DFT results

Crystal & Symmetry & System & Method & Remark & Result \\
\hline
Ga8Se5S3 & Cm & -3.6% biaxial strain in the (100) plane, other dimensions held & PBE+D3(BJ) & - & energy relative to the unstrained structure 27.20 meV per atom; mean biaxial stress (tension positive) -5.343 GPa \\
SnZnSe$_2$ & I4/mcm & - & PET-OMAD-S (machine-learned potential) & doubtful & average volume per atom 20.7 Å³ per atom \\
AlIn$_4$GaTe$_6$ & - & ultrathin sheet & DFT (PBE) & doubtful & electron affinity 3.95 eV \\
Zn3Pt3Si2 & Pmmm & at 8 GPa & DFT-LDA & - & average volume per atom 13.2 Å³ per atom \\